formula & space group & system & theory & remark & result \\
\hline
O2S & Aea2 & pressurized to 1 GPa & rev-vdW-DF2 & - & hole mass (harmonic mean over directions) 1.767 m_e \\
InO4ScZn & R3m & biaxially strained by -1% in the (0001) plane & WC & - & hole mass (harmonic mean over directions) 1.936 m_e; energy relative to the unstrained cell 2.425 meV/atom; mean in-plane stress, positive in tension -3.199 GPa \\
BrIK2 & P4/mmm & - & PBEsol+D3 & - & hole mass (harmonic mean over directions) 1.004 m_e; shear modulus (Hill average) 8.18 GPa; Young's modulus (Hill average) 21.14 GPa; elastic constant C11 27.85 GPa; elastic constant C12 19.10 GPa \\
CsPdO6Cl & P312 & - & GGA-PBEsol & doubtful & hole mass (harmonic mean over directions) 4.801 m_e \\
Al2AsP & R-3m & - & r2SCAN+D3(BJ) & - & hole mass (harmonic mean over directions) 0.199 m_e \\
delafossite CuInO2 & - & [0001], [11-20] shear strain component = +3.38% & vdW-DF-cx & doubtful & hole mass (harmonic mean over directions) 3.158 m_e \\
BaCaO12Sn2Sr2Ti2 & R3m & - & r²SCAN & - & hole mass (harmonic mean over directions) 1.213 m_e \\
GaI2 & Cm & - & mTASK & - & hole mass (harmonic mean over directions) 1.117 m_e \\
BaSnZrTiO6 & P4mm & -1.5% biaxial strain in the (001) plane & GGA-PBEsol & - & hole mass (harmonic mean over directions) 0.645 m_e; energy relative to the unstrained cell 2.705 meV/atom; mean in-plane stress, positive in tension -2.137 GPa \\
CdF6Zr & Cmme & cell parameters taken from PbZrF6 & GGA-PBEsol & - & hole mass (harmonic mean over directions) 1.946 m_e; median energy of the optical transitions 9.689 eV \\
Ca2MgMoO6 & C2/m & - & WC & doubtful & hole mass (harmonic mean over directions) 2.175 m_e \\
post-perovskite GeMgO3 & Cmcm & biaxially strained by +1% in the (001) plane & TASK & doubtful & hole mass (harmonic mean over directions) 1.636 m_e \\